Computed values

- SnIn3Sr2 (Cm, #8): PET-OMAD-S (machine-learned potential) isotropic shear modulus μ (Hill approximation) 16.63 GPa, Young's modulus (Voigt–Reuss–Hill average) 43.23 GPa, Hill-averaged Poisson ratio 0.299, aggregate compressional wave velocity VP 3.096 km/s, vt (polycrystal) 1.656 km/s, Debye characteristic temperature from elastic data 179.0 K
- C15 Ni2Gd: r²SCAN V/N 15 Å³ per atom
- InZr3C (Pm-3m, #221): GGA-PBEsol direction-averaged Drude plasma frequency 3.215 eV, direction-averaged resistivity scaling figure of merit (ρ0λ) 18.56 10⁻¹⁶ Ω m², Hill-averaged Poisson ratio 0.260, aggregate compressional wave velocity VP 5.938 km/s, vt (polycrystal) 3.382 km/s, Debye characteristic temperature from elastic data 422.8 K
- Al4Sb3N (Cm, #8): LDA (remark: doubtful: it includes the strain energy of another functional's geometry) alloy formation enthalpy from the P63mc parent compounds AlN and AlSb 379.8 meV/atom
- Cu2GeS2Te (Cm, #8): r²SCAN V/N 21 Å³ per atom
- 2H-niobium disulfide, +6.75% shear strain between [1-100] and [0001]: rVV10 near-Fermi-level density of states (DOS, window half-width ≈ 0.2 eV) 0.963 states/eV per atom, energy difference ΔE with respect to the unstrained lattice 3.629 meV/atom, shear component of the stress tensor 0.694 GPa
- PtHfO4 (I41md, #109): r²SCAN V/N 12 Å³ per atom
- tellurium (R-3, #148): r²SCAN isotropic shear modulus μ (Hill approximation) 10.31 GPa, Young's modulus (Voigt–Reuss–Hill average) 24.07 GPa, total energy with respect to the P3121 structure 22.27 meV/atom, Hill-averaged Poisson ratio 0.167, aggregate compressional wave velocity VP 2.119 km/s; vs observed: Te (P3121): Young's modulus 41 GPa, longitudinal speed of sound 2.61 km/s; Te (hexagonal, P3121): Poisson's ratio 0.33; Te (trigonal, P3121): shear modulus 16 GPa
- KBO2 (I-42d): MACE-MPA-0 (machine-learned potential) C11 289.7 GPa, C12 64.80 GPa, C13 94.28 GPa, C33 194.3 GPa, C44 -35.84 GPa
- Al2GaP3 (Imm2, #44): GGA-PBEsol n∞ (orientational average) 3.006
- Mg6GeO8 (Fm-3m), -1.5% biaxial strain in the (001) plane: GGA-PBEsol energy difference ΔE with respect to the unstrained lattice 4.550 meV/atom, average in-plane stress (σxx + σyy)/2 (tensile > 0) -4.775 GPa
- Mo3WS6Te2 (P3m1, #156): M05 calculated min. direct gap 2.416 eV
- GaCuSeTe (I212121, #24), +0.8% biaxial strain in the (100) plane: r²SCAN energy difference ΔE with respect to the unstrained lattice 0.787 meV/atom, average in-plane stress (σxx + σyy)/2 (tensile > 0) 0.633 GPa
- PbCdSn2Se4 (C2/m): HSE06 calculated VBM–CBM gap 0.8 eV
- NiCo7Ti4 (P2/m, #10), at 20 GPa: r²SCAN (remark: without LO-TO splitting) highest optical phonon frequency at Γ 452 1/cm
- SnVHf (I4/mmm, #139): HSE06 V/N 19 Å³ per atom
- SnInTi (Cmcm, #63): GGA-PBEsol lowest zone-center optical phonon frequency (negative if imaginary) 63.88 1/cm
- HgPb4S3Se2 (R3m, #160): HSE03+SOC calculated min. direct gap 0.925 eV
- SnGe2Te6 (C2/c, #15): r²SCAN harmonic mean of the directional hole effective masses 0.358 mₑ
- Sc2Sb2S3Te3 (R-3m, #166): r2SCAN+D3(BJ) V/N 27 Å³ per atom
- ordered Al2Se1.5S1.5 (Cm, #8): r2SCAN+D3(BJ) highest Gamma-point phonon wavenumber of the calculated cell 513.5 1/cm, alloy formation enthalpy from the P3m1 parent compounds Al2Se3 and Al2S3 11.76 meV/atom
- ordered Ga0.75Al0.25N (R3m, #160), +0.8% uniaxial strain along [11-20]: GGA-PBEsol energy difference ΔE with respect to the unstrained lattice 0.627 meV/atom, uniaxial stress (tension positive) 2.244 GPa
- Al2TaTi3N2 (P3m1, #156): PET-MAD-S 1.6 (machine-learned potential) V/N 13 Å³ per atom
- RbMgH2F (P4/mmm), +2.25% uniaxial strain along [110], other dimensions held: DD-RSH-CAM calculated VBM–CBM gap 5.4 eV
- InMgRbBr6 (P312, #149): PET-OMAD-S (machine-learned potential) incompressibility 15 GPa
- Mg3BaTe4 (P63/mmc, #194): GGA-PBEsol (remark: without LO-TO splitting) highest optical phonon frequency at Γ 260 1/cm
- InAl2NP2 (I-4m2): PET-OMAD-S (machine-learned potential) C11 167.6 GPa, C12 63.10 GPa, C13 81.79 GPa, C33 100.1 GPa, C44 -68.15 GPa
- Pt2Pd2Mg (Immm): r2SCAN+D3(BJ) near-Fermi-level density of states (DOS, window half-width ≈ 0.2 eV) 0.874 states/eV per atom
- GaCuBeS3 (Cm, #8): GGA-PBEsol V/N 17 Å³ per atom
- Y2OS2 (Cmc21): HSE06+D3(BJ) (remark: without LO-TO splitting) highest optical phonon frequency at Γ 465 1/cm
- AuBa2As (Fm-3m, #225): LDA V/N 29 Å³ per atom
- In2VNb5 (I4/mmm, #139): GGA-PBEsol incompressibility 154 GPa